r2SCAN meta-GGA run on orthorhombic Ca₄Al₃Si in Pmm2, #25, As-on-Si substitution, 1-in-4 replacement finished: substitution energy = -1.40 eV